Simulation summary

| crystal | space group | functional | result |
|---|---|---|---|
| ZrCoPtIn | F-43m | r2SCAN meta-GGA | average QTAIM charge of Zr 1.65 e; average QTAIM charge of Co -0.29 e; average QTAIM charge of Pt -1.70 e; average QTAIM charge of In 0.34 e |
| Mg5Rh6Te | Cmmm | r2SCAN meta-GGA | average QTAIM charge of Mg 1.59 e; average QTAIM charge of Rh -1.36 e; average QTAIM charge of Te 0.18 e |
| Zn2(O2)(SeO4)2 | P21/c | r2SCAN meta-GGA | average QTAIM charge of Zn 1.46 e; average QTAIM charge of Se 3.05 e; average QTAIM charge of O -0.90 e |
| TlCu7S4 | P4/n | r2SCAN meta-GGA | average QTAIM charge of Tl 0.64 e; average QTAIM charge of Cu 0.41 e; average QTAIM charge of S -0.88 e |
| Ho(TeO3)Cl | Pnma | r2SCAN meta-GGA | average QTAIM charge of Ho 2.25 e; average QTAIM charge of Te 2.39 e; average QTAIM charge of Cl -0.78 e; average QTAIM charge of O -1.29 e |
| Na2Pu2O7 | P21/m | r2SCAN+U | average QTAIM charge of Na 0.91 e; average QTAIM charge of Pu 2.66 e; average QTAIM charge of O -1.02 e |
| Na3SrEu2Bi3 | Amm2 | r2SCAN+rVV10 | average QTAIM charge of Na 0.77 e; average QTAIM charge of Sr 1.36 e; average QTAIM charge of Eu 1.23 e; average QTAIM charge of Bi -2.04 e |
| LaY2Au2Zn2Si4 | Immm | r2SCAN meta-GGA | average QTAIM charge of La 1.44 e; average QTAIM charge of Y 1.72 e; average QTAIM charge of Au -0.94 e; average QTAIM charge of Zn -0.56 e; average QTAIM charge of Si -0.47 e |
| NaLaSe4 | P4/nbm | r2SCAN+rVV10 | average QTAIM charge of Na 0.87 e; average QTAIM charge of La 1.80 e; average QTAIM charge of Se -0.67 e |
| Mg3Pt2Zn | Cmmm | r2SCAN meta-GGA | average QTAIM charge of Mg 1.61 e; average QTAIM charge of Pt -2.06 e; average QTAIM charge of Zn -0.70 e |
| Tl3ErBi2Se6 | C2/m | r2SCAN+rVV10 | average QTAIM charge of Tl 0.56 e; average QTAIM charge of Er 1.88 e; average QTAIM charge of Bi 1.16 e; average QTAIM charge of Se -0.98 e |
| Ag2Ga5 | R-3m | r2SCAN meta-GGA | average QTAIM charge of Ag -0.13 e; average QTAIM charge of Ga 0.05 e |
| La4RuZn | F-43m | r2SCAN meta-GGA | average QTAIM charge of La 0.74 e; average QTAIM charge of Ru -1.88 e; average QTAIM charge of Zn -1.06 e |
| VPt9Zn2 | P4/mmm | r2SCAN meta-GGA | average QTAIM charge of V 1.45 e; average QTAIM charge of Pt -0.34 e; average QTAIM charge of Zn 0.78 e |
| Pd4Pt3Cu2 | C2/m | r2SCAN meta-GGA | average QTAIM charge of Pd 0.01 e; average QTAIM charge of Pt -0.24 e; average QTAIM charge of Cu 0.34 e |
| Tl2NpGeS4 | P2/m | r2SCAN+rVV10 | average QTAIM charge of Tl 0.59 e; average QTAIM charge of Np 1.99 e; average QTAIM charge of Ge 0.92 e; average QTAIM charge of S -1.02 e |
| Ti3Pd12Al | P4/mmm | r2SCAN meta-GGA | average QTAIM charge of Ti 1.59 e; average QTAIM charge of Pd -0.53 e; average QTAIM charge of Al 1.64 e |
| NaBa3MoO6 | C2/c | r2SCAN+U | average QTAIM charge of Na 0.86 e; average QTAIM charge of Ba 1.54 e; average QTAIM charge of Mo 2.57 e; average QTAIM charge of O -1.34 e |
| Ba4Zn2Ga3 | C2/m | r2SCAN meta-GGA | average QTAIM charge of Ba 0.85 e; average QTAIM charge of Zn -0.56 e; average QTAIM charge of Ga -0.77 e |
| Sc5Au | C2/m | r2SCAN meta-GGA | average QTAIM charge of Au -2.50 e |
| Ba2Ag3AuBi4 | P-4m2 | r2SCAN+rVV10 | average QTAIM charge of Ba 1.32 e; average QTAIM charge of Ag -0.29 e; average QTAIM charge of Au -0.68 e; average QTAIM charge of Bi -0.27 e |
| Fe3GaB | C2/m | r2SCAN meta-GGA | average QTAIM charge of Fe 0.24 e; average QTAIM charge of Ga -0.05 e; average QTAIM charge of B -0.67 e |
| Ni13ZnGe8 | P3121 | r2SCAN meta-GGA | average QTAIM charge of Ni -0.11 e; average QTAIM charge of Zn 0.35 e; average QTAIM charge of Ge 0.14 e |
| HfTiMo | Amm2 | r2SCAN meta-GGA | average QTAIM charge of Hf 0.97 e; average QTAIM charge of Ti 0.42 e; average QTAIM charge of Mo -1.39 e |
| SbAsTe3 | Pnma | r2SCAN+rVV10 | average QTAIM charge of Sb 0.61 e; average QTAIM charge of As 0.19 e; average QTAIM charge of Te -0.27 e |
| Rb3TlCl6 | P21/c | r2SCAN+rVV10 | average QTAIM charge of Rb 0.87 e; average QTAIM charge of Tl 1.40 e; average QTAIM charge of Cl -0.67 e |
| Ba3IrO7 | P4/mbm | r2SCAN meta-GGA | average QTAIM charge of Ba 1.61 e; average QTAIM charge of Ir 2.52 e; average QTAIM charge of O -1.05 e |
| Ta2RhPt | P4/mmm | r2SCAN meta-GGA | average QTAIM charge of Ta 1.13 e; average QTAIM charge of Rh -0.84 e; average QTAIM charge of Pt -1.42 e |
| MnCu4Zn3 | R-3m | r2SCAN meta-GGA | average QTAIM charge of Mn 0.64 e; average QTAIM charge of Cu -0.27 e; average QTAIM charge of Zn 0.14 e |
| VO(SO4)·5H2O | Pmn21 | r2SCAN+U+rVV10 | average QTAIM charge of V 2.17 e; average QTAIM charge of H 0.65 e; average QTAIM charge of S 4.08 e; average QTAIM charge of O -1.28 e |
| Pt3Cd | Cmmm | r2SCAN meta-GGA | average QTAIM charge of Pt -0.23 e; average QTAIM charge of Cd 0.70 e |
| MgIrPdIn | F-43m | r2SCAN meta-GGA | average QTAIM charge of Mg 1.62 e; average QTAIM charge of Ir -1.52 e; average QTAIM charge of Pd -0.77 e; average QTAIM charge of In 0.67 e |